First-principles data

Calculations on randomly placed interstitial N atoms in NiSi2 in Fm-3m (2.9 per 100 lattice sites) with DFT (PBEsol) yield a calculated density of 4.81 g/cm^3 and a volume change relative to the perfect crystal with the same number of lattice sites (uncertainty at least 0.5 percentage points) of 2.3 %.
Calculations on solid Ga(C17H30N3)(Me)2 (C17H30N3 has SMILES C1CCC(N=C([N-]C2CCCCC2)N2CCCC2)CC1) (molecular crystal, space group Pbcn, 4 formula units per primitive cell, hypothetical packing copied from the Al analogue) with rev-vdW-DF2 yield a density ρ of 1.310 g/cm^3, a shortest cell axis length of 10.035 Å, a second-smallest lattice parameter, median(a, b, c) of 10.390 Å and a maximum cell length of 18.301 Å.
Calculations on polar orthorhombic (Pca21) ZrO2 with La on 3.12% of the cation sites and Cl on 1.56% of the anion sites (stress-free, one quasi-random Zr31LaO63Cl cell) with r²SCAN+rVV10 yield a theoretical density of 6.021 g/cm^3 and an effective polar phonon wavenumber of 297 cm⁻¹.
With r²SCAN+rVV10, we obtain for m-phase HfO$_{2}$ (P21/c) with a titanium content of 6.25% of all cations (epitaxially strained to the (111) plane of the polar phase at +1% biaxial strain, in its own lowest-energy orientation, single Hf$_{30}$Ti$_{2}$O$_{64}$ SQS) (remark: the monoclinic phase is strongly distorted) a theoretical density of 9.603 g/cm^3 and an effective polar phonon wavenumber of 242 cm⁻¹.